Simulation summary

## HgCaTl₂F₆ (P-1, no. 2)
r2SCAN results
mean atoms-in-molecules (AIM) basin volume for Tl: 28.5 Å³
mean atoms-in-molecules (AIM) basin volume for Ca: 11.4 Å³
mean atoms-in-molecules (AIM) basin volume for Hg: 17.7 Å³
mean atoms-in-molecules (AIM) basin volume for F: 15.1 Å³

## Sc₂SiSe (P4/mmm, no. 123)
r2SCAN results
mean atoms-in-molecules (AIM) basin volume for Sc: 11.4 Å³
mean atoms-in-molecules (AIM) basin volume for Si: 30.3 Å³
mean atoms-in-molecules (AIM) basin volume for Se: 28.4 Å³

## ZnSnP14 (Pnma)
r2SCAN results
mean atoms-in-molecules (AIM) basin volume for Zn: 15.4 Å³
mean atoms-in-molecules (AIM) basin volume for Sn: 26.7 Å³
mean atoms-in-molecules (AIM) basin volume for P: 21.3 Å³

## Fe₇CoSr₈O₂₄ (Pm-3m, no. 221)
r2SCAN+U results
mean atoms-in-molecules (AIM) basin volume for Sr: 15.0 Å³
mean atoms-in-molecules (AIM) basin volume for Co: 6.9 Å³
mean atoms-in-molecules (AIM) basin volume for Fe: 6.6 Å³
mean atoms-in-molecules (AIM) basin volume for O: 11.8 Å³

## Ga₂RhMg₃ (Immm, no. 71)
r2SCAN results
mean atoms-in-molecules (AIM) basin volume for Mg: 7.0 Å³
mean atoms-in-molecules (AIM) basin volume for Rh: 26.6 Å³
mean atoms-in-molecules (AIM) basin volume for Ga: 29.8 Å³

## Ni₂CoSc₂ (Immm, no. 71)
r2SCAN results
mean atoms-in-molecules (AIM) basin volume for Sc: 11.4 Å³
mean atoms-in-molecules (AIM) basin volume for Co: 17.6 Å³
mean atoms-in-molecules (AIM) basin volume for Ni: 17.9 Å³

## BiAu₅Cu (P4/mmm, no. 123)
r2SCAN results
mean atoms-in-molecules (AIM) basin volume for Cu: 11.4 Å³
mean atoms-in-molecules (AIM) basin volume for Au: 19.8 Å³
mean atoms-in-molecules (AIM) basin volume for Bi: 26.5 Å³

## Ti6NbIn (Pm-3)
r2SCAN results
mean atoms-in-molecules (AIM) basin volume for Ti: 14.6 Å³
mean atoms-in-molecules (AIM) basin volume for Nb: 28.3 Å³
mean atoms-in-molecules (AIM) basin volume for In: 27.3 Å³

## Cu₇Se₂S₂ (Cmmm, no. 65)
r2SCAN results
mean atoms-in-molecules (AIM) basin volume for Cu: 13.0 Å³
mean atoms-in-molecules (AIM) basin volume for Se: 23.8 Å³
mean atoms-in-molecules (AIM) basin volume for S: 18.1 Å³

## Li₆OCl₄ (R-3c, no. 167)
r2SCAN results
mean atoms-in-molecules (AIM) basin volume for Li: 3.5 Å³
mean atoms-in-molecules (AIM) basin volume for O: 16.8 Å³
mean atoms-in-molecules (AIM) basin volume for Cl: 32.1 Å³

## Rh₄TiSr₂As₃ (P-4m2, no. 115)
r2SCAN results
mean atoms-in-molecules (AIM) basin volume for Sr: 17.1 Å³
mean atoms-in-molecules (AIM) basin volume for Ti: 11.6 Å³
mean atoms-in-molecules (AIM) basin volume for Rh: 20.3 Å³
mean atoms-in-molecules (AIM) basin volume for As: 19.6 Å³

## MgZr2Al2 (P4/mbm)
r2SCAN results
mean atoms-in-molecules (AIM) basin volume for Mg: 7.5 Å³
mean atoms-in-molecules (AIM) basin volume for Zr: 19.6 Å³
mean atoms-in-molecules (AIM) basin volume for Al: 26.2 Å³

## Pb₂AgCs₃Br₉ (P-3m1, no. 164)
r2SCAN+rVV10 results
mean atoms-in-molecules (AIM) basin volume for Cs: 42.1 Å³
mean atoms-in-molecules (AIM) basin volume for Ag: 17.8 Å³
mean atoms-in-molecules (AIM) basin volume for Pb: 22.7 Å³
mean atoms-in-molecules (AIM) basin volume for Br: 39.8 Å³

## Y3Ni8Pt (R3m)
r2SCAN results
mean atoms-in-molecules (AIM) basin volume for Y: 13.7 Å³
mean atoms-in-molecules (AIM) basin volume for Ni: 13.7 Å³
mean atoms-in-molecules (AIM) basin volume for Pt: 20.8 Å³

## Ir₄HfLa₂Si₃ (P-4m2, no. 115)
r2SCAN results
mean atoms-in-molecules (AIM) basin volume for La: 19.8 Å³
mean atoms-in-molecules (AIM) basin volume for Hf: 13.7 Å³
mean atoms-in-molecules (AIM) basin volume for Ir: 23.2 Å³
mean atoms-in-molecules (AIM) basin volume for Si: 13.1 Å³

## GdS₂H₂Cl (P2₁/m, no. 11)
r2SCAN+rVV10 results
mean atoms-in-molecules (AIM) basin volume for Gd: 16.1 Å³
mean atoms-in-molecules (AIM) basin volume for H: 7.3 Å³
mean atoms-in-molecules (AIM) basin volume for S: 23.6 Å³
mean atoms-in-molecules (AIM) basin volume for Cl: 26.5 Å³

## La5Ni2In (I4/mcm)
r2SCAN results
mean atoms-in-molecules (AIM) basin volume for La: 27.6 Å³
mean atoms-in-molecules (AIM) basin volume for Ni: 24.7 Å³
mean atoms-in-molecules (AIM) basin volume for In: 40.1 Å³

## FeMo₃V₄ (P4/mmm, no. 123)
r2SCAN results
mean atoms-in-molecules (AIM) basin volume for V: 10.8 Å³
mean atoms-in-molecules (AIM) basin volume for Mo: 17.7 Å³
mean atoms-in-molecules (AIM) basin volume for Fe: 15.2 Å³

## La3Ni6Zn5 (Immm)
r2SCAN results
mean atoms-in-molecules (AIM) basin volume for La: 21.3 Å³
mean atoms-in-molecules (AIM) basin volume for Ni: 14.8 Å³
mean atoms-in-molecules (AIM) basin volume for Zn: 16.7 Å³

## Bi₄AuPt (P2₁/c, no. 14)
r2SCAN+rVV10 results
mean atoms-in-molecules (AIM) basin volume for Pt: 24.4 Å³
mean atoms-in-molecules (AIM) basin volume for Au: 25.2 Å³
mean atoms-in-molecules (AIM) basin volume for Bi: 27.6 Å³

## Rb₆O₅PCl (F-43m, no. 216)
r2SCAN results
mean atoms-in-molecules (AIM) basin volume for Rb: 29.8 Å³
mean atoms-in-molecules (AIM) basin volume for P: 3.0 Å³
mean atoms-in-molecules (AIM) basin volume for O: 19.3 Å³
mean atoms-in-molecules (AIM) basin volume for Cl: 48.4 Å³

## InMoNb₂ (P4/mmm, no. 123)
r2SCAN results
mean atoms-in-molecules (AIM) basin volume for Nb: 16.5 Å³
mean atoms-in-molecules (AIM) basin volume for Mo: 18.3 Å³
mean atoms-in-molecules (AIM) basin volume for In: 21.4 Å³

## NiCrHf₂ (P4/mmm, no. 123)
r2SCAN results
mean atoms-in-molecules (AIM) basin volume for Hf: 15.3 Å³
mean atoms-in-molecules (AIM) basin volume for Cr: 17.3 Å³
mean atoms-in-molecules (AIM) basin volume for Ni: 17.6 Å³

## C₁₁H₁₀N₂O₅S (P-1, no. 2)
r2SCAN+rVV10 results
mean atoms-in-molecules (AIM) basin volume for C: 9.1 Å³
mean atoms-in-molecules (AIM) basin volume for H: 6.2 Å³
mean atoms-in-molecules (AIM) basin volume for O: 17.0 Å³
mean atoms-in-molecules (AIM) basin volume for N: 14.1 Å³
mean atoms-in-molecules (AIM) basin volume for S: 4.1 Å³